{"formula": "(101)-oriented C11b niobium disilicide surface", "xc": "r2SCAN meta-GGA", "electron work function [eV]": 4.85, "lab value": "NbSi2 (P6222): work function = 4.18 eV (298 K)"}
{"formula": "Pd5Cd2In2", "sg": "I4/mmm", "case": "(109) surface", "xc": "r2SCAN meta-GGA", "electron work function [eV]": 4.48}
{"formula": "AlCr2Te4", "sg": "Fd-3m", "case": "(311) surface", "xc": "r2SCAN meta-GGA", "electron work function [eV]": 4.97}
{"formula": "(113)-oriented LuZrCdTl₅ surface", "sg": "P4/mmm, no. 123", "xc": "r2SCAN meta-GGA", "electron work function [eV]": 3.89}
{"formula": "(112)-oriented RhIr₃O₈ surface", "sg": "Cmmm, no. 65", "xc": "r2SCAN meta-GGA", "electron work function [eV]": 5.42}
{"formula": "(101̄2)-oriented HfZrB₄ surface", "sg": "P6/mmm, no. 191", "xc": "r2SCAN meta-GGA", "electron work function [eV]": 4.16}
{"formula": "(215)-oriented Li₃Mg₂Si₅ surface", "sg": "P4/mmm, no. 123", "xc": "r2SCAN meta-GGA", "electron work function [eV]": 3.51}
{"formula": "(101̄1)-oriented NaGa₂As₂ surface", "sg": "R3̄m, no. 166", "xc": "r2SCAN meta-GGA", "electron work function [eV]": 4.15}